Formula	Symmetry	System	Theory	WF [eV]
Pr2Rh2Cu	C2/c	(100) surface	r²SCAN	2.87